Task: estimate the HISS result for a Mg_{Hf} center in HfO₂ (space group Pca2₁) (net spin moment: 1 μB for charge +1, 0 μB for charge 0, metastable defect configuration for charge 0) (remark: the same atoms are lower as another defect; such values missed their lab check).
Answer: vertical transition energy for radiative electron capture, initial charge state +1 3.92 eV and vertical excitation energy from the VBM to the defect level, initial charge state +1 3.05 eV

Task: estimate the HISS result for In on Si's site next to Se on Si's site in diamond cubic Si (space group Fd-3m) (net spin 0 μB at charge +1 and 1 μB at charge 0) (remark: such values missed their lab check).
Answer: vertical transition energy for radiative electron capture, initial charge state +1 0.15 eV, Franck-Condon photoionization energy for electron release from charge 0 0.25 eV, vertical emission energy for radiative hole capture at charge state 0 1.17 eV and vertical excitation energy from the VBM to the defect level, initial charge state +1 1.27 eV